Simulation summary

When Li1 O2 Sc1 (space group P-6m2) is calculated with PBEsol0, the calculated minimum vertical band gap is 5.392 eV.
When a two-dimensional structure of ordered MoS1.5Se0.5 (+1% biaxial strain in its plane) is calculated with HSE06@PBE, the calculated minimum vertical band gap is 2.189 eV.